harmonic transition-state theory on optB88-vdW//rev-vdW-DF2 run on HCOOH* → CHOH* + O* reaction on toluene-precovered (1.1 toluene/nm²) Mo(110), A = 1.75 nm² (remark: the same calculation in rev-vdW-DF2 missed its lab check on clean surfaces' barriers; any barrier to entering the layer is left out) finished: log10 of the reactive sticking probability at 300 °C, assuming no blocking by the layer = 0.0
harmonic transition-state theory on r2SCAN+rVV10//rev-vdW-DF2 run on the reaction H2O* → OH* + H* on Ru(0001) precovered with 1.9 (MeCp) per nm², 1.59 nm² cell (remark: the same calculation in rev-vdW-DF2 missed its lab check on clean surfaces' barriers; any barrier to entering the layer is left out) finished: log10 of the reactive sticking probability at 300 °C, assuming no blocking by the layer = -1.8